wurtzite GaN (P63mc), Fe on Ga's site next to Ge on Ga's site, charge +1, spin 5/2, about Cs symmetry, nucleus: Ga with 4 N at 1.95 Å, 3.19 Å from the atom with the most spin
functional: PBEsol on HSE06 geometries
remark: the isotropic part lacks core polarization
A_iso(⁶⁹Ga): 8.58 MHz
dipolar hyperfine coupling T(⁶⁹Ga) (A∥ = A_iso + 2T): 1.49 MHz